| Crystal | Symmetry | Case | Theory | Remark | Result |
|---|---|---|---|---|---|
| bare Ni(111) surface | - | ordered monolayer of the thiol C8H18S (R-SH → RS* + ½ H2, R = octyl), molecular coverage 5.5 nm⁻², 2 per periodic cell | rev-vdW-DF2 | - | tail gauche bond count 0 per cell; average number of bonds formed with the substrate 2.5 per molecule; average distance from the adsorbate's S to the surface Ni atoms it is bonded to 2.21 Å |
| RhAl | Pm-3m | S trapped at a vacancy of Al, S next to 8 Rh and 5 Al | DFT-r2SCAN | - | S vibrational energy ħω (lowest of three modes, frozen host lattice) 22 meV; S LVM energy (middle of 3 modes, fixed host) 28 meV; highest of the three localised-mode energies of sulfur (frozen host) 28 meV |
| F-43m GaSb with [Ge_Sb] = 1.1×10²¹ cm⁻³ (6.25% of Sb sites) | - | ordered doping with neutral centers, lattice parameters constrained to undoped r2SCAN+rVV10 values, excluding spin-orbit coupling | LAK on r2SCAN geometries | not checked against measurements | E_VBM − E_F (pristine host, rigid bands, equal hole concentration) 0.388 eV; density of states at E_F with the host bands unperturbed and E_F shifted to give the same hole concentration 4.7e+21 per eV per cm³ |
| a-InGaZnO (In:Ga:Zn = 5:1:6) | - | O atom (bonded to 2 In and 2 Zn; to 2 In and 1 Zn without the defect; 2.75 Å from the defect) at an O vacancy holding one H (charge -1; as H on metal; the missing O was bonded to 2 In and 2 Zn; nearest metals Zn at 2.0 Å, In at 2.0 Å, Zn at 2.2 Å, In at 2.4 Å and Zn at 3.1 Å) | HSE06 on r2SCAN geometries | such values missed their lab check; a learned potential made the glass; it may ionize in a larger cell; metals trap two of the electrons, and in HSE06 such forms are almost never as stable as charge +1 | C_Q(¹⁷O) 3.54 MHz |
| amorphous Ga-Zn oxide (Ga:Zn = 5:1) | - | Ga atom (bonded to 4 O; 2.32 Å from the defect) at interstitial H (charge +1; as a hydroxyl; nearest metals Ga at 2.3 Å, Zn at 2.4 Å, Zn at 2.8 Å, Ga at 3.0 Å and Ga at 3.3 Å) | LAK on r2SCAN geometries | such values missed their lab check; a learned potential made the glass | ⁷¹Ga quadrupolar coupling constant C_Q 26.8 MHz |
| a-InGaZnO (In:Ga:Zn = 2:1:2) | - | Zn atom (bonded to 5 O at 1.97 to 2.23 Å), quenched sample no. 6, free of defects | HSE06 on r2SCAN geometries | such values missed their lab check; a learned potential made the glass | ⁶⁷Zn NMR quadrupolar coupling parameter C_Q -19.7 MHz |
| a-InGaZnO (In:Ga:Zn = 1:2:1) | - | Ga atom (bonded to 4 O; 3.17 Å from the defect) at interstitial H (charge -1; as H on metal; nearest metals Zn at 1.6 Å, Ga at 1.8 Å, Ga at 2.6 Å, Ga at 3.2 Å and In at 3.2 Å) | HSE06 on r2SCAN geometries | such values missed their lab check; a learned potential made the glass; usually not the lowest form at this charge; includes a lasting rearrangement of the glass; the sign means little, as η is near 1 | ⁷¹Ga quadrupolar coupling constant C_Q 16.2 MHz |
| α-Si3N4 | - | gadolinium replacing silicon, Wyckoff position 6c, coordinated by 4 N at an average distance of 1.74 Å | r2SCAN with HSE06 band edges | an unsure finite-size correction; the carriers may be the host's own; a charge may not be stable; the host's gap may be too narrow; this method missed its lab check; 4f levels left out | E(−/3−) - E_VBM 5.79 eV; E_CBM - E(−/3−) 0.34 eV |
| reaction Ni(CH3CH(CH2)CH3)Cl* → NiCl* + CH3CH(CH2)CH3* on Al-terminated Ni2Al3(10-11) | - | - | rev-vdW-DF2 | this method missed its lab check | activation energy from the adsorbed reactant 0.22 eV |
| atomic P on the Rh(111) surface | - | 1.8 P atoms/nm², most stable site | rev-vdW-DF2 | - | ν_min(P) (lowest of 3 modes, fixed host) 233 cm-1; second lowest of the three P normal-mode frequencies in a rigid host 234 cm-1; frozen-host frequency of the hardest of the three vibrational modes of the phosphorus atom 355 cm-1 |
| HfZrO4 | Pc | complex of tungsten replacing hafnium and an oxygen self-interstitial, polar orthorhombic phase, Hf and Zr in alternate (001) planes, charge +1, spin 1/2, about C1 symmetry, nucleus: O with 2 Zr at 2.02 to 2.16 Å and 1 Hf at 2.09 Å, 2.48 Å from the atom with the most spin | DD-PBE0 on HSE06 geometries | this charge is never the stable one | ¹⁷O Fermi contact term -4.61 MHz; axial component of the ¹⁷O hyperfine tensor, (A∥ − A_iso)/2 -4.42 MHz; nuclear quadrupole coupling constant of ¹⁷O 2.14 MHz; atomic spin population (Voronoi partitioning) 0.023 electrons |
| a Si vacancy near the interface of SiO2 on Si(001) under 1.5% biaxial tension | - | 2.1 Å into the Si from interface 1, at a site bonded to 4 Si | DFT-HSE06 | one site in one model; shallow levels aren't counted; the defect moves or rebonds away from this site; includes a wider rearrangement of the stack; its rebonding leaves an atom further out short of a bond | defect charge state with the Fermi level at the Si conduction band edge -1 e |
| amorphous SiO2 with 4.1 F per nm² | - | etch step (*O)SiF3 + COF2(g) → *OCOF + SiF4(g) (COF2 breaking the last Si-O back bond; once the site has reacted with 2 HF), at the Si that starts bonded to F at 1.56, F at 1.57, F at 1.57 and O at 1.60 Å, whose 1.60 Å bond breaks, 1.45 nm² cell | HSE06-D3(BJ)//r2SCAN+rVV10 | r2SCAN+rVV10 missed its lab check on barriers; one patch of a glass that a learned potential made; one site of one small amorphous model; the surface is metastable, as it has a lower form | activation energy E_a with respect to the adsorbed reactant state 2.60 eV; energy of the transition state with respect to the infinitely separated reactants 2.29 eV; transition-state energy relative to the adsorbed products 2.45 eV |
| As in place of Si at the coincidence-lattice heterointerface of C54 TiSi2(001) and N-terminated wurtzite AlN(000-1) | - | replacing Si at a distance of 2.9 Å from the interface plane, one solute per 0.79 nm², 4:9 surface-cell ratio, relative rotation 0.1°, AlN under 2.5% and 1.9% strain, lattice constants a < b < c | DFT-r2SCAN | not checked against measurements; an idealized interface, with no sites tried inside the AlN | bulk-to-segregation-site energy difference for the solute, substitutional in bulk TiSi2 as reference (negative = exothermic segregation) -0.13 eV |
| substitutional Rh on the Ni site 0.7 Å below the Ni-terminated δ-Ni2Si(100) surface | - | b < a < c setting | r2SCAN+rVV10 on rescaled rev-vdW-DF2 geometries | the same calculation in rev-vdW-DF2 missed its lab check on pure metals; the clean slab may be magnetic | E_f(Rh_Ni) vs. solid Rh and FM bulk Ni -0.19 eV |
| 12.5 cat% La-doped t-HfO2 (P42/nmc) with charge-compensating vacancies on 3.12% of the oxygen sites and dopants filling, one after another, neighboring cation layers normal to the polar-phase b axis | - | σ = 0, Hf28La4O62 supercell | r2SCAN+rVV10 | the tetragonal cell is distorted, and is tetragonal only on average | Bader charge of La (average) 2.15 e; Bader charge of Hf (average) 2.73 e; Bader charge of O (average) -1.37 e |
| reaction Al(iPr-amd)(CH3)* → Al(iPr-amd)* + CH3* on Al-terminated NiAl(100) | - | iPr-amd: N,N'-diisopropylacetamidinate | harmonic transition-state theory on RPBE//rev-vdW-DF2 | a much lower path may exist | log10(k_f/s⁻¹) at 200 °C 12.8; log10(k_f/s⁻¹) at 300 °C 13.1; log10(k_f/s⁻¹) at 400 °C 13.1; lg(k_rev/s⁻¹) at 300 °C, site-normalised, unit coverages 12.5 |
| elementary step cyclo[CCH(O)CHCHCH]* → cyclo[C(O)CCHCHCH]* + H* on the Cu(111) surface | - | - | harmonic transition-state theory on r2SCAN+rVV10//rev-vdW-DF2 | the same calculation in rev-vdW-DF2 missed its lab check on barriers | log10(k_f/s⁻¹) at 200 °C 10.3; log10(k_f/s⁻¹) at 300 °C 10.8; log10(k_f/s⁻¹) at 400 °C 11.2; lg(k_rev/s⁻¹) at 300 °C, site-normalised, unit coverages 5.8 |
| O diffusion along the coincidence interface of Ru(0001) with Si-terminated 3C-SiC(111) | - | surface cell ratio 4:3, misorientation 30°, ε1 = 1.4% and ε2 = 1.4% in SiC | RPBE | the same calculation in r2SCAN missed its lab check; an idealized interface | energy of the segregated solute minus that at its most stable site in bulk Ru -2.59 eV |
| Ta(CH3)3Cl2 + CH3 → Ta(CH3)3Cl + CH3Cl (abstraction, gas phase) | - | - | r2SCAN-D4//ωB97X-D3(BJ) | the same calculation in ωB97M-V missed its lab check on activation energies; the saddle lies below the separated products; strong spin-orbit coupling is left out | ΔH‡(298 K) relative to separated reactants on the doublet surface 68.6 kJ/mol |
| amorphous oxide of Ga and Zn in the atomic ratio 1:5 | - | Zn atom (bonded to 4 O; 2.45 Å from the defect) at interstitial H (charge +1; as a hydroxyl; nearest metals Zn at 2.4 Å, Zn at 2.5 Å, Zn at 2.5 Å, Zn at 2.6 Å and Zn at 2.8 Å) | LAK on r2SCAN geometries | such values missed their lab check; a learned potential made the glass; includes a lasting rearrangement of the glass | ⁶⁷Zn NMR quadrupolar coupling parameter C_Q -17.1 MHz |
| HfB2 | P6/mmm | N bound to the B vacancy | PBEsol on rescaled r2SCAN geometries | not checked against measurements | log₁₀ c_v for 50% N trapping at 100 °C (c_v in vacancies per host atom) -43.5; log₁₀ c_v for 50% N trapping at 400 °C (c_v in vacancies per host atom) -24.4; log₁₀ c_v for 50% N trapping at 800 °C (c_v in vacancies per host atom) -15.6 |
| Si-terminated TaSi2(10-12) surface covered by a layer of N atoms | - | N areal density 9.8 atoms nm⁻² | rev-vdW-DF2 | this method missed its lab check on pure metals; the layer reconstructs the surface, and other reconstructions may be lower | reaction energy per N atom for NH3(g) → N* + 3/2 H2(g), negative if exothermic -0.13 eV |
| elementary step Ir(CH3C(O)CHC(CH2)O)(acac)2* -> Ir(acac)2* + CH3C(O)CHC(CH2)O* over Ir(100) | - | acac: acetylacetonate | harmonic transition-state theory on RPBE//rev-vdW-DF2 | the barrier may be too low, as DFT didn't follow the whole path | log10(k_f/s⁻¹) at 200 °C 13.0; log10(k_f/s⁻¹) at 300 °C 13.1; log10(k_f/s⁻¹) at 400 °C 13.1; lg(k_rev/s⁻¹) at 300 °C, site-normalised, unit coverages 1.0 |